First-principles data

ZnO (zinc oxide), F atom occupying an O lattice site, defect charge of +1 by PBEsol => separation between the fluorine atom and each of its 3 nearest zinc atoms 2.16 Å, longitudinal force constant ΦL(F–Zn) for the 3 Zn atoms nearest to F 0.8 eV/Å², interatomic distance r(F–Zn) to the 4th closest Zn atom 2.20 Å, k_stretch(F–Zn) for the 4th nearest Zn 0.5 eV/Å²